First-principles data

Formula; Space group; System; Method; Remark; Result
rutile tin dioxide; P4_2/mnm; antimony-zinc pair (Sb_Sn–Zn_Sn), charge -1, atom: Zn with 6 O at 2.07 to 2.18 Å, part of the defect; HSE06 ΔSCF on r2SCAN geometries; such values missed their lab check, which had only other elements; core-level Zn 2p binding-energy shift (relative to Zn on Sn's site at charge -2) 0.56 eV
isolated neutral F–Bi atom pair; -; lowest electronic state found, head-on collision, by centre-of-mass energy; scalar-relativistic MP2; "not checked against measurements; lacks spin-orbit coupling, which matters here"; "distance of closest approach (at 1 eV) 1.560 Å; distance of closest approach (at 3 eV) 1.507 Å; distance of closest approach (at 10 eV) 1.387 Å; distance of closest approach (at 30 eV) 1.218 Å; distance of closest approach (at 100 eV) 0.987 Å"
clean (100) surface of silicon with p(2×2) ordering of buckled dimers; -; "C atom (bonded to 3 H and N; one of 6 alike) of intact adsorbed SiH(NMe2)3, coverage 0.85 per nm²"; HSE06 ΔSCF on r2SCAN+rVV10 geometries; "not checked against measurements; at best metastable, as a reacted form is lower"; core-level C 1s binding-energy shift (relative to C bonded to 3 H and N in gaseous SiH(NMe2)3) 1.53 eV
decomposition of surface-bound CH2CH to surface-bound C2H2 and hydrogen adatom on Ru(0001); -; -; r2SCAN+rVV10//rev-vdW-DF2; not checked against measurements; reaction energy (each species adsorbed separately) -0.59 eV